First-principles data

| compound | space group | case | theory | remark | result |
|---|---|---|---|---|---|
| amorphous oxide of Ga and Zn in the atomic ratio 1:5 | - | O atom (of a hydroxyl; neighbours Zn at 1.99 Å (which has 4 O), Zn at 2.09 Å (4 O), Zn at 2.10 Å (4 O); H at 0.968 Å; 0.97 Å from the defect) at interstitial H (charge +1; as a hydroxyl; nearest metals Zn at 2.4 Å, Zn at 2.6 Å, Zn at 2.6 Å, Zn at 3.0 Å and Ga at 3.0 Å) | HSE06 on r2SCAN geometries | such values missed their lab check; a learned potential made the glass | NQCC C_Q for ¹⁷O -6.72 MHz; asymmetry parameter η of the electric field gradient tensor 0.13 |
| tetragonal BaTiO3 | P4mm, tetragonal | Al interstitial (Al_i) | DD-RSH-CAM | the perfect host is probably unstable at 0 K; a lower state may be missing; this method missed its lab check | (3+/2+) defect level above the top of the valence band 4.05 eV; (3+/2+) defect level below the bottom of the conduction band 0.30 eV |